compound, symmetry, case, method, remark, result
a Si vacancy near the interface of pseudomorphic Si0.5Ge0.5 on Si(001), -, 3.4 Å into the Si from interface 1, r2SCAN meta-GGA, one site in one model; shallow levels aren't counted; the defect moves or rebonds away from this site, stable charge state q at EF = EV (Si0.5Ge0.5) 0.00 e; stable charge q at the Si0.5Ge0.5 conduction-band edge Fermi level position -2 e
monoclinic HfO2, P21/c, "pair made of sulfur incorporated on the oxygen sublattice and interstitial fluorine, charge 0, spin 1/2, on the O site with 3 Hf at a mean 2.08 Å, about C1 symmetry, nucleus: F with 3 Hf at 2.24 to 2.52 Å, 4 O at 2.38 to 2.55 Å and 1 S at 2.54 Å, part of the defect, 2.54 Å from the atom with the most spin", HSE06 hybrid DFT, this charge is never the stable one; in a test radical the isotropic part was over 25% off the all-electron value, principal value of A(¹⁹F) with the smallest magnitude 1.18 MHz; intermediate-magnitude principal value of the ¹⁹F hyperfine tensor 2.68 MHz; principal fluorine-19 hyperfine coupling of greatest magnitude 73.8 MHz; core-polarization contribution to the isotropic ¹⁹F hyperfine constant -14.7 MHz